DFT results

According to DFT-r2SCAN, Ag3Sr2 [Cmcm] has a G of 15 GPa and a Young's modulus of elasticity of 39 GPa.
At the DFT-r2SCAN level, Al2ScB6 [Pbam] shows a G of 140 GPa and a Young's modulus of elasticity of 339 GPa.